At the GGA-PBE level, monoclinic HfSn2Mg2O8 (C2/m) shows a calculated density of 5.834 g/cm³, a mean NN distance of 2.049 angstrom, a lattice constant a of 11.56 angstrom, a unit-cell parameter b of 3.228 angstrom, a lattice parameter c of 10.35 angstrom and a β (conventional cell) of 119.1 degrees.

At the r2SCAN meta-GGA level, IrPt (Cmmm) shows a calculated density of 21.27 g/cm³, a mean NN distance of 2.672 angstrom, a lattice constant a of 2.672 angstrom, a unit-cell parameter b of 4.765 angstrom, a lattice parameter c of 4.751 angstrom and a Pt-site bond length averaged over the 10 nearest neighbours of 2.717 angstrom.

At the GGA-PBE level, Eu2TeSe (R-3m) shows a calculated density of 6.756 g/cm³, a mean NN distance of 3.119 angstrom, a lattice constant a of 4.453 angstrom, a lattice parameter c of 21.92 angstrom and a Te-site bond length averaged over the 6 nearest neighbours of 3.228 angstrom.

At the GGA-PBE level, tetragonal V2SrC2 (P4mm) (alternating spin-up and spin-down (100) planes) shows a calculated density of 4.186 g/cm³ and a mean NN distance of 2.119 angstrom.